| formula | space group | system | method | remark | workfunction [eV] |
|---|---|---|---|---|---|
| NiCaSi₂ | P6₃/mmc | (11-20) face, 7.7 Å film | DFT (LDA) | - | 4.2 |
| Y4CTe2 | C2/m | (001) surface, 7.3 Å film | hybrid DFT (HSE06) | - | 2.7 |
| TiZrTe₃ | P2₁/m | (010) face, 5.7 Å film | DFT (PBEsol) | - | 4.7 |
| Al₂Y₆O | Fm-3m | (111) face, 5.5 Å film | DFT (r2SCAN) | - | 3.7 |
| Sr3Al2SnGe | Imm2 | (100) surface, 6.5 Å film | DFT (r2SCAN) | - | 3.1 |
| Al₃FeZr₃Si₂ | P-62m | (10-10) face, 22.8 Å film | DFT (PBEsol) | - | 3.7 |
| GaAg₂SrGe | I4mm | (100) face, 9.0 Å film | DFT (r2SCAN) | - | 3.5 |
| AlLa₂Si | Amm2 | (010) face, 4.5 Å film | PBEsol+SOC | - | 2.9 |
| TiAgIn | C2/m | (100) surface, 14.3 Å film | DFT (LDA) | doubtful | 4.3 |
| CuBaSi | P-6m2 | (11-20) face, 12.3 Å film | hybrid DFT (HSE06) | - | 2.8 |
| Ni₃V | P6₃/mmc | (10-10) face, 8.5 Å film | DFT (r2SCAN) | - | 4.8 |
| TaCs₂F₂Br₄ | C2/m | (110) face, 6.1 Å film | r2SCAN+rVV10+SOC | - | 3.4 |